Crystal & System & Method & Remark & Result \\
\hline
hydroxylated α-Al₂O₃(0001), with 15.3 bridging OH per nm² & reaction O-H* + Ta(OEt)5 → O-Ta(OEt)4* + EtOH (first ligand exchange), 1.37 nm² supercell & HSE06-D3(BJ)//r2SCAN+rVV10 & crowded by its periodic images & computed thin-slab E_g at the TS including surface states 5.58 eV \\
clean amorphous InGaZnO₄ surface & reaction ZnEt2 → ZnEt* + Et* (dissociative adsorption), 1.16 nm² supercell & r2SCAN+rVV10 & one patch of a glass that a learned potential made & computed pre-reaction bandgap of the thin slab with surface states included 1.92 eV; computed thin-slab band gap including surface states with the products adsorbed 1.37 eV \\
α-cristobalite SiO2(101) with 4.9 single silanols per nm² & reaction O-AlMe(OiPr)* + H2O2 → O-Al(OMe)(OiPr)* + H2O (oxidant's insertion; following O-H* + AlMe2(OiPr) → O-AlMe(OiPr)* + CH4; the grafted Al is bonded to one O and one OH of the surface), 1.63 nm² cell & r2SCAN+rVV10 & - & computed pre-reaction bandgap of the thin slab with surface states included 5.28 eV; computed gap between the highest occupied and lowest unoccupied levels of the reacted thin slab (surface states included, any gaseous product removed) 4.98 eV \\
β-Si₃N₄(0001) terminated with 6.0 NH₂ and 6.0 NH groups per nm² & reaction N-H* + Ta(NtBu)(NEt2)3 → N-Ta(NHtBu)(NEt2)3* (addition across a double bond), 1.50 nm² supercell & HSE06-D3(BJ)//r2SCAN+rVV10 & - & computed pre-reaction bandgap of the thin slab with surface states included 4.14 eV; pre-reaction HOMO level of the slab relative to E_vac -4.86 eV; pre-reaction slab LUMO (vs. vacuum) -0.73 eV; computed thin-slab E_g at the TS including surface states 3.27 eV; computed thin-slab band gap including surface states with the products adsorbed 3.93 eV \\
bare (110) surface of GaAs & etch step (*As)2(*AsF)GaF → the surface without it + GaF(g) (GaF leaving; once the site has reacted with 1 F2), 1.35 nm² surface cell & HSE06-D3(BJ)//r2SCAN+rVV10 & its k-points omit Γ, so the gap may be too wide & computed pre-reaction bandgap of the thin slab with surface states 2.06 eV; E_HOMO (slab, before reaction, vs. vacuum) -6.15 eV; E_LUMO (slab, before reaction, vs. vacuum) -4.09 eV; computed electronic band gap of the thin slab model at the end of the step, including surface states, with any evolved gas removed 1.77 eV; highest occupied eigenvalue of the reacted slab, referenced to the vacuum level, with no gas-phase products present -5.81 eV; E_LUMO − E_vac of the slab (after the step, any gaseous product desorbed) -4.04 eV \\
hydroxylated bixbyite In₂O₃(111), with 3.4 bridging OH per nm² & reaction O-H* + SiH2Cl2 → O-SiH2Cl* + HCl (first ligand exchange), 1.78 nm² supercell & HSE06-D3(BJ)//r2SCAN+rVV10 & - & computed pre-reaction bandgap of the thin slab with surface states included 2.70 eV; pre-reaction HOMO level of the slab relative to E_vac -6.47 eV; pre-reaction slab LUMO (vs. vacuum) -3.77 eV \\
bare (101̄0) surface of AlN & etch step SOCl2(g) → Cl (on 1 Al) + SOCl (on 1 Al and 1 N), with the surface's Al-N formed, and Al-N parted (SOCl2 breaking its S-Cl bond), 0.93 nm² surface cell & HSE06-D3(BJ)//r2SCAN+rVV10 & crowded by its periodic images & computed pre-reaction bandgap of the thin slab with surface states 3.89 eV; E_HOMO (slab, before reaction, vs. vacuum) -6.34 eV; E_LUMO (slab, before reaction, vs. vacuum) -2.45 eV \\
H/Si₀.₅Ge₀.₅(100)-(2×1) at a coverage of one H on each dimer atom & etch step (*GeH)(*Si)2Si(OH) + H2O(g) + H2O(g) → (*Si)2Si(OH)2 + *GeH2 + H2O(g) (H2O breaking the Si-Ge dimer bond, with a second H2O as the proton's relay), scission of the 2.47 Å bond at the Si center initially coordinated by one O (1.66 Å), two Si (2.35, 2.36 Å) and one Ge (2.47 Å), 1.22 nm² cell & HSE06-D3(BJ)//r2SCAN+rVV10 & its k-points omit Γ, so the gap may be too wide; one random arrangement of the alloy & computed pre-reaction bandgap of the thin slab with surface states 2.01 eV; E_HOMO (slab, before reaction, vs. vacuum) -5.20 eV; E_LUMO (slab, before reaction, vs. vacuum) -3.19 eV; computed electronic band gap of the thin slab model at the end of the step, including surface states, with any evolved gas removed 2.11 eV; highest occupied eigenvalue of the reacted slab, referenced to the vacuum level, with no gas-phase products present -5.24 eV; E_LUMO − E_vac of the slab (after the step, any gaseous product desorbed) -3.12 eV \\
hydroxylated monoclinic ZrO₂(1̄11) slab with 2.3 terminal OH, 2.3 bridging OH and 2.3 H₂O per nm² of surface & etch step *Zr + *OH + HF(g) + HF(g) → *Zr-F + HF(g) + H2O(g) (HF turning OH into H2O, with a second HF as the proton's relay), 1.33 nm² surface cell & r2SCAN+rVV10 & the saddle covers only a later part of the step & computed E_g of the thin slab at the TS, surface states included 4.45 eV \\
Si(100)-(2×1), with one H on each dimer atom & etch step (*Si)2(*SiH)SiH + H(g) → (*Si)2SiH2 + *SiH (H• breaking the Si-Si dimer bond; doped with P; P in place of a subsurface Si, two bonds from the site), 1.18 nm² cell & HSE06-D3(BJ)//r2SCAN+rVV10 & for very heavy doping, and the dopant's effect is uncertain by about 0.1 eV; its k-points omit Γ, so the gap may be too wide & computed band gap of the thin slab with adsorbed products, including surface states 1.41 eV \\
hydrogen-terminated germanium (111) with one Ge-H bond per top-layer atom & etch step (*Ge)GeH2Cl + HF(g) + H2O(g) → *GeH + GeH2ClF(g) + H2O(g) (HF breaking the last Ge-Ge back bond, with H2O as the proton's relay), 1.25 nm² surface cell & HSE06-D3(BJ)//r2SCAN+rVV10 & its k-points omit Γ, so the gap may be too wide & computed pre-reaction bandgap of the thin slab with surface states 1.82 eV; E_HOMO (slab, before reaction, vs. vacuum) -5.11 eV; E_LUMO (slab, before reaction, vs. vacuum) -3.29 eV; computed electronic band gap of the thin slab model at the end of the step, including surface states, with any evolved gas removed 1.82 eV; highest occupied eigenvalue of the reacted slab, referenced to the vacuum level, with no gas-phase products present -4.87 eV; E_LUMO − E_vac of the slab (after the step, any gaseous product desorbed) -3.05 eV \\
bare (110) surface of rutile SnO₂ & etch step CCl4(g) → CCl3 (near the surface, with no covalent bond to it) + Cl (on 1 Sn), where the CCl3 is held as a cation (CCl4 breaking its C-Cl bond), 1.29 nm² surface cell & HSE06-D3(BJ)//r2SCAN+rVV10 & sensitive to the slab's thickness & computed pre-reaction bandgap of the thin slab with surface states 2.37 eV; E_HOMO (slab, before reaction, vs. vacuum) -8.66 eV; E_LUMO (slab, before reaction, vs. vacuum) -6.29 eV; computed E_g of the thin slab at the TS, surface states included 2.10 eV \\
bare GaN(10-10) & reaction AlMe3 → AlMe2* + Me* (dissociative adsorption), 0.99 nm² supercell & r2SCAN+rVV10 & - & computed pre-reaction bandgap of the thin slab with surface states included 1.91 eV; computed thin-slab band gap including surface states with the products adsorbed 1.98 eV \\
bare (111) surface of Cu₂O & etch step CH2F2(g) → CH2F (on 1 Cu) + F (on 1 Cu), with the surface's Cu-Cu and Cu-Cu formed (CH2F2 breaking its C-F bond), 1.24 nm² surface cell & HSE06-D3(BJ)//r2SCAN+rVV10 & the surface is metastable, as it has a lower form & computed pre-reaction bandgap of the thin slab with surface states 2.05 eV; E_HOMO (slab, before reaction, vs. vacuum) -5.84 eV; E_LUMO (slab, before reaction, vs. vacuum) -3.79 eV; computed band gap of the thin slab with adsorbed products, including surface states 0.90 eV \\
bare (110) surface of GaSb & etch step NF3(g) → F (on 1 Ga) + NF2 (on 1 Sb) (NF3 breaking its N-F bond), 1.58 nm² surface cell & HSE06-D3(BJ)//r2SCAN+rVV10 & its k-points omit Γ, so the gap may be too wide & computed pre-reaction bandgap of the thin slab with surface states 1.67 eV; E_HOMO (slab, before reaction, vs. vacuum) -5.24 eV; E_LUMO (slab, before reaction, vs. vacuum) -3.57 eV; computed E_g of the thin slab at the TS, surface states included 1.44 eV; computed band gap of the thin slab with adsorbed products, including surface states 1.57 eV \\